crystal, case, method, remark, "core-level Ga 2p3/2 binding energy (from the vacuum level of the adsorbate-free surface, calibrated to one measured line) [eV]"
amorphous InGaZnO4 with 6.9 OH per nm², "Ga atom (in CH4GaO; bonded to C and O, and to 2 O of the surface) of the adsorbed product of the step O-GaMe2* + H2O → O-GaMe(OH)* + CH4 (earlier: GaMe3 binds at O-H and loses Me as CH4), coverage 0.86 per nm²", HSE06 ΔSCF on r2SCAN+rVV10 geometries, "its lab check passed, but had no case like this; one small patch, and a learned potential made the glass; the surface is metastable, as it has a lower form; its calibration, in a metal, may not carry over; the product may have lower forms", 1122.55